An In atom (bonded to 6 O; 2.65 Å from the defect) at an O vacancy holding two H (charge +2; as one H on metal and a hydroxyl; the missing O was bonded to 3 In and 1 Zn; nearest metals In at 1.8 Å, Zn at 2.0 Å, In at 2.4 Å, In at 2.6 Å and Ga at 3.5 Å) in InGaZnO4 in the amorphous state was studied in HSE06 on r2SCAN geometries (remark: such values missed their lab check, which had only other elements; a learned potential made the glass; includes a lasting rearrangement of the glass), where its ¹¹⁵In NQCC (C_Q) equals -422 MHz.